First-principles data

PBEsol ΔSCF on HSE06 geometries predicts that an O atom (bonded to 4 Hf at 2.06 to 2.50 Å; 2.6 Å from the defect's centre; 4.3 Å into the amorphous HfO2 from the interface) at an O vacancy (charge 0; 5.1 Å into the amorphous HfO2 from the interface) in a stack of a-HfO2-coated a-Al2O3 (remark: atoms' shifts narrowly missed their lab check; one small model of the interface) has a ΔEB(O 1s) relative to the same atom in the defect-free system of 0.03 eV, a contribution of initial-state effects to the oxygen 1s XPS shift compared with the same atom without the defect of 0.12 eV and a final-state (screening) contribution to the O 1s binding energy shift relative to the same atom in the defect-free structure of -0.09 eV.

r²SCAN ΔSCF predicts that an O atom (neighbours Zn at 1.92 Å (which has 4 O), Zn at 2.00 Å (4 O), In at 2.05 Å (6 O)) in amorphous mixed oxide of indium, gallium and zinc in the atomic proportions 2:1:2 (melt-quench model no. 7, without defects) (remark: not checked against measurements; a learned potential made the glass) has a core-electron binding energy shift ΔCEBE of O 1s from the O mean in the defect-free film of -0.64 eV.

PBEsol ΔSCF on r²SCAN geometries predicts that an O atom (bonded to 3 Zr at 2.00 to 2.25 Å; 1.9 Å from the defect's centre; 5.3 Å into the amorphous ZrO2 from the electrode's outer plane) at an O vacancy (4.1 Å into the amorphous ZrO2 from the electrode's outer plane) in a stack of TiN(001)/a-ZrO2/TiN(001) (+5.2 O/nm²) (remark: atoms' shifts narrowly missed their lab check; one small model of the interface; includes a wider rearrangement of the stack; atoms move off their sites; a lower structure may be missing; the shift's zero is unsure by a few tenths of an eV) has an O 1s CLS vs. the mean BE 3–5.5 Å from the metal in defect-free a-ZrO2 of -0.12 eV, an initial-state term of ΔEB(O 1s) relative to the mean EB at 3–5.5 Å from the metal in defect-free amorphous ZrO2 of -0.07 eV and a total minus initial-state O 1s binding-energy shift, both referenced to the average 3–5.5 Å from the metal in amorphous ZrO2 without the defect of -0.05 eV.

PBEsol ΔSCF on r²SCAN+rVV10 geometries predicts that an O atom (in C5MoO5; bonded to C and Mo) of reacted Mo(CO)6 (split into C5MoO5 (on Ni) and CO (on Ni)) on bare Ni(111) (coverage 1.20 per nm²) (remark: not checked against measurements; other products may be lower) has an O 1s XPS chemical shift (work function of the adsorbate-free surface added) from O bound to C in gas-phase molybdenum hexacarbonyl of -3.28 eV.

HSE06 ΔSCF on r²SCAN geometries predicts that an O atom (neighbours In at 2.02 Å (which has 5 O), In at 2.05 Å (5 O), Zn at 2.09 Å (5 O), Zn at 2.33 Å (5 O); 2.54 Å from the defect) at an O vacancy (charge +2; the missing O was bonded to 3 In and 1 Zn; nearest metals Zn at 1.8 Å, In at 2.5 Å, In at 2.7 Å, In at 2.7 Å and Zn at 3.0 Å) in a-InZnO (In:Zn = 1:1) (remark: not checked against measurements; a learned potential made the glass; includes a lasting rearrangement of the glass; without the cell's charged background, about 0.2 eV higher per unit of positive charge) has a core-electron binding energy shift ΔCEBE of O 1s from the O mean in the defect-free film of -0.49 eV.

HSE06 ΔSCF on r²SCAN geometries gives the complex formed by a lanthanum dopant on a zirconium site and a silicon dopant on a zirconium site in monoclinic ZrO2 (charge -1, atom: O with 3 Zr at 2.04 to 2.16 Å, 3.2 Å from the defect) (remark: such values missed their lab check) an O 1s BE shift referenced to the same crystallographic site in the pristine host of -1.12 eV and an O 1s binding energy minus its site-averaged value in the defect-free lattice of -0.87 eV.

PBEsol ΔSCF on r²SCAN geometries gives the complex formed by a hafnium dopant on a silicon site and the potassium interstitial in quartz (SiO2) (space group P3221) (charge +1, atom: O with 1 Si at 1.62 Å, 1 Hf at 1.97 Å and 1 K at 2.58 Å, 2.0 Å from the defect) (remark: such values missed their lab check) an O 1s core-electron binding energy shift (ΔCEBE) relative to the pristine lattice of 0.10 eV.

PBEsol ΔSCF on r²SCAN geometries gives the complex formed by a hafnium monovacancy and the hydrogen interstitial in HfSiO4 (space group I41/amd) (charge -1, atom: O with 1 H at 0.98 Å, 1 Si at 1.64 Å and 1 Hf at 2.28 Å, 1.0 Å from the defect) (remark: such values missed their lab check) an O 1s core-electron binding energy shift (ΔCEBE) relative to the pristine lattice of 1.17 eV.

HSE06 ΔSCF gives an O atom (bonded to 2 Si at 1.64 to 1.66 Å with an angle of 137°; 1.7 Å from the defect's centre; 1.9 Å into the amorphous SiO2 from the interface) at a Si dangling bond (backed by two O and one Si) (charge 0; spin moment 1 μB; 1.4 Å into the amorphous SiO2 from the interface) in a stack of (111)Si/SiO2 structure (remark: atoms' shifts narrowly missed their lab check; one small model of the interface; the mean of any spin-split line) a ΔEB(O 1s) relative to the same atom in the defect-free system of -0.17 eV.

r²SCAN ΔSCF on r²SCAN+rVV10 geometries predicts that an O atom (bonded to H and C, and to Hf of the surface; donating an H bond to O) of intact adsorbed EtCOOH on clean (-111)-oriented monoclinic HfO2 surface (adsorption density 0.76 nm⁻²) (remark: not checked against measurements; at best metastable, as a reacted form is lower; a bond of the surface opens) has a core-level O 1s binding-energy shift (relative to O bonded to H and C in gaseous EtCOOH) of -2.30 eV, an initial-state part of the O 1s shift (relative to O bonded to H and C in gaseous EtCOOH) of -0.10 eV and a final-state (screening) part of the O 1s shift (relative to O bonded to H and C in gaseous EtCOOH) of -2.20 eV.

r²SCAN ΔSCF gives an O atom (neighbours Ga at 1.80 Å (which has 4 O), Zn at 1.89 Å (4 O), Zn at 1.95 Å (4 O)) in amorphous mixed oxide of indium, gallium and zinc in the atomic proportions 1:3:6 (melt-quench model no. 8, without defects) (remark: not checked against measurements; a learned potential made the glass) a core-electron binding energy shift ΔCEBE of O 1s from the O mean in the defect-free film of -0.33 eV.

LAK ΔSCF on r²SCAN geometries predicts that an O atom (neighbours Ga at 1.79 Å (which has 4 O), In at 2.04 Å (5 O), In at 2.27 Å (4 O); 3.27 Å from the defect) at an O vacancy (charge 0; the missing O was bonded to 2 In and 1 Ga; nearest metals In at 1.7 Å, In at 1.9 Å, Ga at 2.0 Å, In at 3.6 Å and In at 3.8 Å) in amorphous In-Ga oxide (In:Ga = 2:1) (remark: not checked against measurements; a learned potential made the glass) has a core-electron binding energy shift ΔCEBE of O 1s from the O mean in the defect-free film of -0.55 eV.

PBEsol ΔSCF on r²SCAN geometries predicts that the complex formed by an oxygen dopant on a nitrogen site and a scandium dopant on an aluminum site in w-AlN (charge +1, atom: O with 3 Al at 1.91 to 1.93 Å and 1 Sc at 2.10 Å, part of the defect) (remark: such values missed their lab check) has an O 1s XPS chemical shift vs. O on the N site (q = +1) of -0.24 eV.

PBEsol ΔSCF on HSE06 geometries predicts that an O atom (bonded to 1 Si at 1.59 Å and 1 Sb at 1.94 Å with an angle of 142°; bonded to the added Sb; 4.8 Å into the amorphous SiO2 from the interface at the Si face (0001) of 4H-SiC) at a Si dangling bond (backed by three O) with Sb in place of the Si (charge 0; 4.8 Å into the amorphous SiO2 from the interface at the Si face (0001) of 4H-SiC) in a stack of SiO2 on the polar faces of 4H-SiC (remark: atoms' shifts narrowly missed their lab check; one small model of the interface) has a ΔEB(O 1s) relative to the same atom in the defect-free system of -0.92 eV, a contribution of initial-state effects to the oxygen 1s XPS shift compared with the same atom without the defect of -0.30 eV and a final-state (screening) contribution to the O 1s binding energy shift relative to the same atom in the defect-free structure of -0.62 eV.

PBEsol ΔSCF on r²SCAN geometries predicts that the complex formed by a zirconium dopant on a gallium site and an oxygen self-interstitial in monoclinic Ga2O3 (charge -1, on the Ga site with 6 O at 1.94 to 2.07 Å, atom: O with 2 Ga at 1.91 to 1.92 Å, 1 Zr at 2.04 Å and 4 O at 2.29 to 2.46 Å, part of the defect) (remark: such values missed their lab check) has an O 1s binding energy minus its site-averaged value in the defect-free lattice of -2.07 eV.

LAK ΔSCF on r²SCAN geometries predicts that an O atom (of a hydroxyl; neighbours Ga at 1.89 Å (which has 4 O), Ga at 2.11 Å (5 O); H at 0.971 Å; 0.97 Å from the defect) at interstitial H (charge +1; as a hydroxyl; nearest metals Ga at 2.4 Å, Ga at 2.5 Å, Ga at 3.2 Å, Ga at 3.2 Å and In at 3.5 Å) in amorphous mixed oxide of indium, gallium and zinc in the atomic proportions 2:3:1 (remark: a learned potential made the glass; includes a lasting rearrangement of the glass; without the cell's charged background, about 0.2 eV higher per unit of positive charge) has a core-electron binding energy shift ΔCEBE of O 1s from the O mean in the defect-free film of 1.92 eV.

LAK ΔSCF on r²SCAN geometries gives an O atom (neighbours In at 2.13 Å (which has 5 O), In at 2.14 Å (5 O), In at 2.29 Å (5 O), In at 2.29 Å (5 O); 2.79 Å from the defect) at an O vacancy (charge +2; the missing O was bonded to 3 In and 1 Zn; nearest metals In at 2.0 Å, Zn at 2.2 Å, In at 2.2 Å, In at 2.9 Å and Zn at 3.1 Å) in amorphous mixed oxide of indium, gallium and zinc in the atomic proportions 10:1:1 (remark: not checked against measurements; a learned potential made the glass; includes a lasting rearrangement of the glass; without the cell's charged background, about 0.2 eV higher per unit of positive charge) a core-electron binding energy shift ΔCEBE of O 1s from the O mean in the defect-free film of 0.67 eV.

HSE06 ΔSCF on r²SCAN geometries predicts that the complex formed by an yttrium dopant on a germanium site and the hydrogen interstitial in α-quartz GeO2 (space group P3121) (charge 0, atom: O with 1 Ge at 1.71 Å and 1 Y at 2.07 Å, 2.1 Å from the defect) (remark: such values missed their lab check) has an O 1s core-electron binding energy shift (ΔCEBE) relative to the pristine lattice of -1.57 eV.

HSE06 ΔSCF on r²SCAN geometries gives an O atom (of a hydroxyl; neighbours In at 2.17 Å (which has 5 O), In at 2.28 Å (6 O); H at 0.970 Å; 0.97 Å from the defect) at interstitial H (charge -1; as a hydroxyl; nearest metals In at 2.6 Å, Ga at 2.7 Å, In at 2.8 Å, Ga at 2.8 Å and In at 2.8 Å) in amorphous mixed oxide of indium, gallium and zinc in the atomic proportions 2:2:1 (remark: a learned potential made the glass; metals trap two of the electrons, and in HSE06 such forms are almost never as stable as charge +1; includes a lasting rearrangement of the glass; without the cell's charged background, about 0.2 eV higher per unit of positive charge) a core-electron binding energy shift ΔCEBE of O 1s from the O mean in the defect-free film of 0.76 eV.

PBEsol ΔSCF on HSE06 geometries gives an O atom (bonded to 1 Ga at 1.91 Å, 1 Zn at 1.94 Å and 1 In at 2.24 Å; 3.0 Å from the defect's centre; 2.6 Å into the amorphous In3GaZn2O8 from the interface) at an O vacancy with added N (charge +1; 0.1 Å into the amorphous In3GaZn2O8 from the interface) in a stack of a-Al2O3-coated a-In3GaZn2O8 (remark: atoms' shifts narrowly missed their lab check; one small model of the interface) a core-level shift (CLS) of O 1s from its mean binding energy inside the pristine (defect-free) amorphous In3GaZn2O8 of 0.25 eV, an O 1s ΔBE (initial-state part, ref. mean BE inside a-In3GaZn2O8 without the defect) of 0.27 eV and an O 1s binding energy shift arising from final-state effects, relative to the average line inside the amorphous In3GaZn2O8 in the absence of the defect of -0.02 eV.

HSE06 ΔSCF on r²SCAN geometries gives the complex formed by a lanthanum dopant on a hafnium site and a tungsten dopant on a hafnium site in ordered Hf0.5Zr0.5O2 (space group Pc) (polar orthorhombic phase, Hf and Zr in alternate (001) planes, charge +1, atom: O with 1 W at 1.81 Å, 1 Zr at 2.34 Å and 1 La at 2.49 Å, 1.8 Å from the defect) (remark: such values missed their lab check) an O 1s BE shift referenced to the same crystallographic site in the pristine host of 1.25 eV and an O 1s binding energy minus its site-averaged value in the defect-free lattice of 1.01 eV.

LAK ΔSCF on r²SCAN geometries gives an O atom (of a hydroxyl; neighbours Zn at 2.05 Å (which has 4 O), Ga at 2.08 Å (5 O), Zn at 2.15 Å (4 O); H at 0.978 Å; 0.98 Å from the defect) at interstitial H (charge +1; as a hydroxyl; nearest metals Zn at 2.4 Å, Ga at 2.4 Å, Zn at 2.4 Å, Ga at 2.6 Å and Zn at 3.0 Å) in amorphous Ga-Zn oxide (Ga:Zn = 1:1) (remark: a learned potential made the glass; without the cell's charged background, about 0.2 eV higher per unit of positive charge) a core-electron binding energy shift ΔCEBE of O 1s from the O mean in the defect-free film of 1.69 eV.

PBEsol ΔSCF on r²SCAN+rVV10 geometries gives an O atom (in C5H7O2; bonded to C, and to La of the surface) of reacted acetylacetone (enol) (split into C5H7O2 (on La) and H (on O)) on (0001) face of hexagonal-phase La2O3 after hydroxylation, with OH at an areal density of 10.0 nm⁻² (adsorption density 0.83 nm⁻²) (remark: not checked against measurements; one of several forms of this termination; the surface is metastable, as it has a lower form; other products may be lower; a little less sure, as it converged slowly) an O 1s core-electron binding energy (CEBE) shift referenced to O attached to C in an isolated Hacac molecule of -2.20 eV.

r²SCAN ΔSCF on HSE06 geometries predicts that an O atom (bonded to 3 Zr at 2.02 to 2.12 Å; 2.8 Å from the defect's centre; 5.6 Å into the amorphous Hf0.5Zr0.5O2 from the interface) at interstitial H (charge -1; 3.0 Å into the amorphous Hf0.5Zr0.5O2 from the interface) in a stack of a-Hf0.5Zr0.5O2-coated a-SiO2 (remark: atoms' shifts narrowly missed their lab check; one small model of the interface) has a ΔEB(O 1s) relative to the same atom in the defect-free system of -0.17 eV.